First-principles data

Sr2Au3In2 (No. 63) | r²SCAN | ρ 9.15 g cm⁻³ | energy above the convex hull of competing phases 3 meV/atom | cohesive energy E_c 3.38 eV per atom | DOS(E_F) 0.41 per eV per atom